When As2 Bi1 K1 Mg4 [P4mm, No. 99] is calculated with r2SCAN, the formation energy is -0.67 eV/atom. When Cu1 Er1 Sb2 [P4/nmm, No. 129] is calculated with r2SCAN, the formation energy is -0.65 eV/atom. When Tc3Sb7 [Im-3m] is calculated with r2SCAN, the formation energy is -0.10 eV/atom. We ran r2SCAN on Bi1 O8 Sm1 V2 [I$\bar{4}$m2, No. 119] and found that its formation energy is -2.70 eV/atom. When Sc2Cl3 [C2/m] is calculated with r2SCAN+rVV10, the formation energy is -2.08 eV/atom. We ran r2SCAN on Ge4 In1 Lu3 O14 [R$\bar{3}$m, No. 166] and found that its formation energy is -2.58 eV/atom. We ran r2SCAN+rVV10 on Au1 Cs3 Sn4 [Pmmn, No. 59] and found that its formation energy is -0.43 eV/atom. We ran r2SCAN on tritin tetroxide (Sn$_3$O$_4$) [Pccn, No. 56] and found that its formation energy is -1.58 eV/atom. We ran r2SCAN on MgVPt2 [P4/mmm] and found that its formation energy is -0.75 eV/atom. When PdBiAs [P213] is calculated with r2SCAN+rVV10, the formation energy is -0.25 eV/atom. When Ta3Ni4P4 [Pm] is calculated with r2SCAN, the formation energy is -0.77 eV/atom. When zinc imide (ZnNH) [Pca2$_1$, No. 29] is calculated with rev-vdW-DF2, the formation energy is -0.14 eV/atom. As measured, MgCrO4 (phase not stated) has a formation enthalpy of -321.1 kcal/mol (298 K). We ran r2SCAN on magnesium chromate (MgCrO$_4$) [Cmcm, No. 63] and found that its formation energy is -2.28 eV/atom. We ran r2SCAN on Ni1 P1 Sc1 [Pnma, No. 62] and found that its formation energy is -1.28 eV/atom. In the lab, SnCl2 (Pnma) shows a formation enthalpy of -325.1 kJ/mol, or -1.123 eV/atom (298 K). When cotunnite-type stannous chloride is calculated with r2SCAN, the formation energy is -1.14 eV/atom. We ran r2SCAN+rVV10 on Ba3SrTa2O9 [P63/m] and found that its formation energy is -3.33 eV/atom. When As2 B1 K2 Na1 [Immm, No. 71] is calculated with r2SCAN+rVV10, the formation energy is -0.43 eV/atom. When Cl1 H3 O1 [R3m, No. 160] is calculated with r2SCAN+rVV10, the formation energy is -0.97 eV/atom. In experiments on CaMg(CO3)2 (R-3), the formation enthalpy is -2324.5 kJ/mol (dolomite, 298 K). We ran r2SCAN on dolomite calcium magnesium carbonate [R$\bar{3}$, No. 148] and found that its formation energy is -2.33 eV/atom. We ran r2SCAN on C3 Ga1 Zr4 [R$\bar{3}$m, No. 166] and found that its formation energy is -0.94 eV/atom. We ran r2SCAN+rVV10 on KSeO2F [Pnma] and found that its formation energy is -1.69 eV/atom. We ran r2SCAN on As2 K2 O6 Zr1 [R$\bar{3}$m, No. 166] and found that its formation energy is -2.19 eV/atom. We ran r2SCAN on La1 O6 Ti1 V1 [Cm, No. 8] and found that its formation energy is -3.18 eV/atom. When Sb2 Sr2 Zn1 [P$\bar{6}$m2, No. 187] is calculated with r2SCAN+rVV10, the formation energy is -0.86 eV/atom.